Computed values

* gaseous 1-ethylcyclopentadiene (EtCpH), C atom (bonded to 3 H and C), molecule in isolation: RPBE ΔSCF on r2SCAN+rVV10 geometries C 1s binding energy (referenced to the vacuum level, calibrated to one measured line) 290.46 eV, C 1s core-level shift with respect to C bound to 4 H atoms in gaseous CH4 -0.38 eV